DFT results

HSE06 hybrid DFT gives Y₂LuAlO (P4/mmm, #123) (at 15 GPa) a D(E) averaged from about 0.2 eV below to about 0.2 eV above EF of 0.433 states/eV per atom.
HSE06 hybrid DFT gives D019 MoIr₃ a D(E) averaged from about 0.2 eV below to about 0.2 eV above EF of 0.411 states/eV per atom.